Simulation summary

amorphous Ge₀.₄Se₀.₄S₀.₂ by r²SCAN+rVV10 (remark: a learned potential made the glass) → density (d) 4.075 g/cc, E 23.5 GPa, mean coordination number 2.74, average nearest-neighbor bond length 2.365 Å, formation energy E_f -0.200 eV atom⁻¹
amorphous Te₆₄Ge₂₁In₁₅ by r²SCAN+rVV10 (remark: a learned potential made the glass) → density (d) 5.648 g/cc, E 26.2 GPa, mean coordination number 2.98, average nearest-neighbor bond length 2.785 Å, formation energy E_f -0.0832 eV atom⁻¹
amorphous Ta₂O₅-TeO₂ (43.8 mol% TeO₂, balance Ta₂O₅) by r²SCAN+rVV10 (remark: a learned potential made the glass) → density (d) 6.893 g/cc, E 71.7 GPa, average number of nearest neighbors per cation 5.21, average nearest-neighbor bond length 1.954 Å, formation energy E_f -2.54 eV atom⁻¹
amorphous SiO₂-Al₂O₃-B₂O₃ (21.3 mol% Al₂O₃ and 7.7 mol% B₂O₃, balance SiO₂) by r²SCAN+rVV10 (remark: a learned potential made the glass) → density (d) 2.407 g/cc, E 76.5 GPa, average number of nearest neighbors per cation 3.96, average nearest-neighbor bond length 1.652 Å, formation energy E_f -2.96 eV atom⁻¹